Simulation summary

Formula & Symmetry & System & Theory & Result \\
\hline
MgCdSb$_4$SiBr$_8$ & Cm & - & HSE06 & theoretical direct band gap 1.34 eV \\
Ru3Ge & P4/mmm & - & r2SCAN & crystallographic density D$_x$ 11.49 g/cm³; energy relative to competing phases 174 meV atom⁻¹; E$_{coh}$ 5.64 eV atom⁻¹; Fermi-level density of states 0.64 per eV per atom \\
Mg$_4$CdTe$_5$ & I4/m & (3 1 0) surface & band alignment (HSE06, as a correction to r2SCAN+rVV10) & height of the HSE06 conduction band edge above the water reduction level at pH 7 -0.32 eV; E(O₂/H₂O) − E$_V$ (HSE06, pH 7) -0.28 eV; minimum HSE06 band-edge margin of the lowest-energy surface for straddling the water redox potentials at neutral pH -0.32 eV \\
MoCoGeAs & P2$_1$/m & - & r2SCAN & formation enthalpy -0.13 eV atom⁻¹ \\